[PBEsol] titanium chromium iron antimonide (TiCrFe2Sb2) (I-42d): volumetric mass density = 7.97 g/cm³, signed distance to the hull of all other phases (positive above) = 57 meV/atom, DOS at E_F = 0.07 per eV per atom
[r2SCAN] barium platinum antimonide (BaPtSb) (P-6m2): volumetric mass density = 8.42 g/cm³, signed distance to the hull of all other phases (positive above) = -65 meV/atom, cohesion energy = 4.51 eV per atom, DOS at E_F = 0.59 per eV per atom
[r2SCAN] germanium oxide (GeO2) (Ia-3d): volumetric mass density = 3.68 g/cm³, signed distance to the hull of all other phases (positive above) = 208 meV/atom, cohesion energy = 4.80 eV per atom [measured: GeO2 (phase not stated): cohesive energy = 5.01 eV per atom (heats of formation); GeO2 (tetragonal, P42/mnm): density = 6.239 g/cm³ (298 K)]
[r2SCAN] HfGe4O10 (Pnnm): volumetric mass density = 7.06 g/cm³, signed distance to the hull of all other phases (positive above) = 39 meV/atom, cohesion energy = 5.51 eV per atom
[r2SCAN+U] NiHfB2O6 (R-3): volumetric mass density = 6.09 g/cm³, signed distance to the hull of all other phases (positive above) = 0 meV/atom
[r2SCAN] dysprosium indium oxide (DyIn3O6) (Ibca): volumetric mass density = 7.38 g/cm³
[r2SCAN+rVV10] PtTl2 (I4/mcm): volumetric mass density = 15.16 g/cm³, signed distance to the hull of all other phases (positive above) = 14 meV/atom, cohesion energy = 3.72 eV per atom, DOS at E_F = 0.36 per eV per atom
[r2SCAN] indium tungsten molybdenum oxide (InWMoO4) (P1): volumetric mass density = 7.10 g/cm³, signed distance to the hull of all other phases (positive above) = 122 meV/atom, cohesion energy = 5.60 eV per atom, DOS at E_F = 0.07 per eV per atom
[r2SCAN+rVV10] Cs2AgSbTe4 (Fddd): volumetric mass density = 4.91 g/cm³, signed distance to the hull of all other phases (positive above) = 119 meV/atom, cohesion energy = 2.71 eV per atom
[r2SCAN+U] yttrium copper tantalum oxide (Y7Cu16TaO32) (P1): volumetric mass density = 6.29 g/cm³, signed distance to the hull of all other phases (positive above) = 80 meV/atom
[r2SCAN] BaHg11 intermetallic (I41/amd), without spin polarization: volumetric mass density = 12.08 g/cm³, cohesion energy = 0.75 eV per atom, DOS at E_F = 0.39 per eV per atom
[r2SCAN+rVV10] Ti8Sb6Se9S16 (P1): volumetric mass density = 4.22 g/cm³, signed distance to the hull of all other phases (positive above) = 24 meV/atom, cohesion energy = 4.34 eV per atom, DOS at E_F = 0.29 per eV per atom